Formula	Method	Remark	Thermochemical threshold energy at 0 K [eV]
gas-phase reaction e + RhF(NH₂) → Rh(NH₂) + F⁺ + 2e	r²SCAN-D4//ωB97X-D3(BJ)	not checked against measurements; a ground state's spin is unsure	21.94